* H3B3O6 (space group Pnma, No. 62): r2SCAN+rVV10 shifted to the HSE06 gap direct absorption edge (α = 1 μm⁻¹) 8.70 eV, calculated absorption onset energy minus bandgap 0.46 eV, direct absorption edge (α = 10 μm⁻¹) 9.95 eV, direct optical absorption coefficient α at λ = 589 nm 0.00 per μm, ideal solar cell efficiency η (thickness L = 0.5 μm, direct absorption) 0.0 %
* C40H24N2Ni2O10 (space group P-1, No. 2): r2SCAN+rVV10 shifted to the HSE06 gap direct absorption edge (α = 1 μm⁻¹) 3.90 eV, calculated absorption onset energy minus bandgap 0.27 eV, direct absorption edge (α = 10 μm⁻¹) 4.23 eV, direct optical absorption coefficient α at λ = 589 nm 0.00 per μm, ideal solar cell efficiency η (thickness L = 0.5 μm, direct absorption) 0.2 %
* Na4FeSbO6 (space group C2, No. 5): r2SCAN+U shifted to the HSE06 gap direct absorption edge (α = 1 μm⁻¹) 3.94 eV, calculated absorption onset energy minus bandgap 0.23 eV, direct absorption edge (α = 10 μm⁻¹) 4.68 eV, direct optical absorption coefficient α at λ = 589 nm 0.00 per μm, ideal solar cell efficiency η (thickness L = 0.5 μm, direct absorption) 0.1 %
* CsAgH2I4 (space group I222, No. 23): r2SCAN+rVV10 shifted to the HSE06 gap direct absorption edge (α = 1 μm⁻¹) 4.18 eV, calculated absorption onset energy minus bandgap 0.07 eV, direct absorption edge (α = 10 μm⁻¹) 4.48 eV, direct optical absorption coefficient α at λ = 589 nm 0.00 per μm, ideal solar cell efficiency η (thickness L = 0.5 μm, direct absorption) 0.0 %
* BiScCl6 (space group C2, No. 5): r2SCAN+rVV10 shifted to the HSE06 gap direct absorption edge (α = 1 μm⁻¹) 4.94 eV, calculated absorption onset energy minus bandgap 0.04 eV, direct absorption edge (α = 10 μm⁻¹) 4.95 eV, direct optical absorption coefficient α at λ = 589 nm 0.00 per μm, ideal solar cell efficiency η (thickness L = 0.5 μm, direct absorption) 0.0 %
* alfredopetrovite (Al2(SeO3)3·6H2O): r2SCAN+rVV10 shifted to the HSE06 gap direct absorption edge (α = 1 μm⁻¹) 6.45 eV, calculated absorption onset energy minus bandgap 0.04 eV, direct absorption edge (α = 10 μm⁻¹) 6.79 eV, direct optical absorption coefficient α at λ = 589 nm 0.00 per μm, ideal solar cell efficiency η (thickness L = 0.5 μm, direct absorption) 0.0 %
* C8H15F3N4O4 (space group P21): r2SCAN+rVV10 shifted to the HSE06 gap direct absorption edge (α = 1 μm⁻¹) 6.58 eV, calculated absorption onset energy minus bandgap 0.01 eV, direct absorption edge (α = 10 μm⁻¹) 7.10 eV, direct optical absorption coefficient α at λ = 589 nm 0.00 per μm, ideal solar cell efficiency η (thickness L = 0.5 μm, direct absorption) 0.0 %
* SrHfN2 (space group I-42d, No. 122): r2SCAN shifted to the HSE06 gap direct absorption edge (α = 1 μm⁻¹) 3.78 eV, calculated absorption onset energy minus bandgap 0.57 eV, direct absorption edge (α = 10 μm⁻¹) 4.06 eV, direct optical absorption coefficient α at λ = 589 nm 0.00 per μm, ideal solar cell efficiency η (thickness L = 0.5 μm, direct absorption) 0.4 %
* BiSc(BO3)2 (space group R-3, No. 148): r2SCAN shifted to the HSE06 gap direct absorption edge (α = 1 μm⁻¹) 5.31 eV, calculated absorption onset energy minus bandgap 0.18 eV, direct absorption edge (α = 10 μm⁻¹) 5.43 eV, direct optical absorption coefficient α at λ = 589 nm 0.00 per μm, ideal solar cell efficiency η (thickness L = 0.5 μm, direct absorption) 0.0 %
* C4H8BF4N5 (space group P-1): r2SCAN+rVV10 shifted to the HSE06 gap direct absorption edge (α = 1 μm⁻¹) 5.24 eV, calculated absorption onset energy minus bandgap 0.05 eV, direct absorption edge (α = 10 μm⁻¹) 5.29 eV, direct optical absorption coefficient α at λ = 589 nm 0.00 per μm, ideal solar cell efficiency η (thickness L = 0.5 μm, direct absorption) 0.0 %
* Zn3TeO6 (space group R-3): r2SCAN shifted to the HSE06 gap direct absorption edge (α = 1 μm⁻¹) 4.17 eV, calculated absorption onset energy minus bandgap 0.84 eV, direct absorption edge (α = 10 μm⁻¹) 4.86 eV, direct optical absorption coefficient α at λ = 589 nm 0.00 per μm, ideal solar cell efficiency η (thickness L = 0.5 μm, direct absorption) 0.1 %
* RaGeTeO6 (space group P-6c2): r2SCAN shifted to the HSE06 gap direct absorption edge (α = 1 μm⁻¹) 5.31 eV, calculated absorption onset energy minus bandgap 0.63 eV, direct absorption edge (α = 10 μm⁻¹) 5.76 eV, direct optical absorption coefficient α at λ = 589 nm 0.00 per μm, ideal solar cell efficiency η (thickness L = 0.5 μm, direct absorption) 0.0 %
* Gd2O2Se (space group P-3m1): r2SCAN shifted to the HSE06 gap direct absorption edge (α = 1 μm⁻¹) 3.87 eV, calculated absorption onset energy minus bandgap 0.67 eV, direct absorption edge (α = 10 μm⁻¹) 4.33 eV, direct optical absorption coefficient α at λ = 589 nm 0.00 per μm, ideal solar cell efficiency η (thickness L = 0.5 μm, direct absorption) 0.3 %
* BiCrUO6 (space group P-31c, No. 163): r2SCAN+U shifted to the HSE06 gap direct absorption edge (α = 1 μm⁻¹) 3.09 eV, calculated absorption onset energy minus bandgap 0.03 eV, direct absorption edge (α = 10 μm⁻¹) 3.63 eV, direct optical absorption coefficient α at λ = 589 nm 0.00 per μm, ideal solar cell efficiency η (thickness L = 0.5 μm, direct absorption) 2.8 %
* CH5MnO4P (space group Pnma): r2SCAN+rVV10 shifted to the HSE06 gap direct absorption edge (α = 1 μm⁻¹) 5.68 eV, calculated absorption onset energy minus bandgap 0.54 eV, direct absorption edge (α = 10 μm⁻¹) 8.08 eV, direct optical absorption coefficient α at λ = 589 nm 0.00 per μm, ideal solar cell efficiency η (thickness L = 0.5 μm, direct absorption) 0.0 %
* Ag2MgGaF7 (space group Imma, No. 74): r2SCAN shifted to the HSE06 gap direct absorption edge (α = 1 μm⁻¹) 4.83 eV, calculated absorption onset energy minus bandgap 1.02 eV, direct absorption edge (α = 10 μm⁻¹) 7.17 eV, direct optical absorption coefficient α at λ = 589 nm 0.00 per μm, ideal solar cell efficiency η (thickness L = 0.5 μm, direct absorption) 0.0 %
* C10H7Br2NO2 (space group P-1, No. 2): r2SCAN+rVV10 shifted to the HSE06 gap direct absorption edge (α = 1 μm⁻¹) 4.15 eV, calculated absorption onset energy minus bandgap 0.07 eV, direct absorption edge (α = 10 μm⁻¹) 4.24 eV, direct optical absorption coefficient α at λ = 589 nm 0.00 per μm, ideal solar cell efficiency η (thickness L = 0.5 μm, direct absorption) 0.0 %
* AgNO2 (space group C2, No. 5): r2SCAN+rVV10 shifted to the HSE06 gap direct absorption edge (α = 1 μm⁻¹) 3.32 eV, calculated absorption onset energy minus bandgap 0.57 eV, direct absorption edge (α = 10 μm⁻¹) 3.46 eV, direct optical absorption coefficient α at λ = 589 nm 0.00 per μm, ideal solar cell efficiency η (thickness L = 0.5 μm, direct absorption) 1.7 %
* NaGaCl2F2 (space group Cmcm, No. 63): r2SCAN shifted to the HSE06 gap direct absorption edge (α = 1 μm⁻¹) 6.11 eV, calculated absorption onset energy minus bandgap 0.45 eV, direct absorption edge (α = 10 μm⁻¹) 6.97 eV, direct optical absorption coefficient α at λ = 589 nm 0.00 per μm, ideal solar cell efficiency η (thickness L = 0.5 μm, direct absorption) 0.0 %
* NaBaVO4 (space group Cmcm): r2SCAN shifted to the HSE06 gap direct absorption edge (α = 1 μm⁻¹) 5.30 eV, calculated absorption onset energy minus bandgap 0.31 eV, direct absorption edge (α = 10 μm⁻¹) 5.38 eV, direct optical absorption coefficient α at λ = 589 nm 0.00 per μm, ideal solar cell efficiency η (thickness L = 0.5 μm, direct absorption) 0.0 %
* Cs3Mo2Br9 (space group P63/mmc, No. 194): r2SCAN+U+rVV10 shifted to the HSE06 gap direct absorption edge (α = 1 μm⁻¹) 3.55 eV, calculated absorption onset energy minus bandgap 0.24 eV, direct absorption edge (α = 10 μm⁻¹) 4.21 eV, direct optical absorption coefficient α at λ = 589 nm 0.00 per μm, ideal solar cell efficiency η (thickness L = 0.5 μm, direct absorption) 1.1 %
* PbV2O6 (space group C2/m, No. 12): r2SCAN+rVV10 shifted to the HSE06 gap direct absorption edge (α = 1 μm⁻¹) 3.40 eV, calculated absorption onset energy minus bandgap 0.04 eV, direct absorption edge (α = 10 μm⁻¹) 3.44 eV, direct optical absorption coefficient α at λ = 589 nm 0.00 per μm, ideal solar cell efficiency η (thickness L = 0.5 μm, direct absorption) 1.7 %
* margarosanite (Ca2PbSi3O9): r2SCAN shifted to the HSE06 gap direct absorption edge (α = 1 μm⁻¹) 5.80 eV, calculated absorption onset energy minus bandgap 0.02 eV, direct absorption edge (α = 10 μm⁻¹) 6.12 eV, direct optical absorption coefficient α at λ = 589 nm 0.00 per μm, ideal solar cell efficiency η (thickness L = 0.5 μm, direct absorption) 0.0 %
* Rb2ZnCl2F2 (space group I4/mmm, No. 139): r2SCAN shifted to the HSE06 gap direct absorption edge (α = 1 μm⁻¹) 6.08 eV, calculated absorption onset energy minus bandgap 0.18 eV, direct absorption edge (α = 10 μm⁻¹) 6.95 eV, direct optical absorption coefficient α at λ = 589 nm 0.00 per μm, ideal solar cell efficiency η (thickness L = 0.5 μm, direct absorption) 0.0 %